DFT results

CaYAuTe3 in P21/m, (100) surface, ending in Te over Au, from the bulk band edges; HSE06; valence band maximum below the vacuum level 5.73 eV
LaB$_{2}$O$_{4}$Cl in P$\bar{1}$, (010) facet, Cl-terminated, with La, O and O beneath, from the bulk band edges; r2SCAN; valence band maximum below the vacuum level 7.72 eV
Co$_{3}$Se$_{4}$O$_{10}$Cl$_{2}$ in C2/m, (010) facet, terminated by 3 O, with Co beneath, from the bulk band edges; r2SCAN+U; valence band maximum below the vacuum level 6.88 eV
ordered Sn$_{0.5}$Ge$_{0.5}$Se in Pmc2$_{1}$, (010) facet, Sn-terminated, with 2 Se beneath, from the bulk band edges; r2SCAN+rVV10; valence band maximum below the vacuum level 4.59 eV
SnP$_{2}$O$_{3}$Cl$_{8}$ in P$\bar{1}$, (001) facet, terminated by a half-occupied layer of Cl, with a half-occupied layer of Cl and P beneath, from the bulk band edges; HSE06; valence band maximum below the vacuum level 7.91 eV
Ca$_{4}$PtO$_{6}$ in R$\bar{3}$c, (10$\bar{1}$1) facet, Ca-terminated, with O beneath, from the bulk band edges; HSE06; valence band maximum below the vacuum level 5.04 eV
ilmenite-type MgGeO3 in R-3, (0001) surface, ending in Mg over 3 O, from the bulk band edges; HSE06; valence band maximum below the vacuum level 6.68 eV
TmVO4 in I41/amd, (110) surface, ending in 2 O over TmV, from the bulk band edges; r2SCAN (remark: 4f levels left out); valence band maximum below the vacuum level 8.29 eV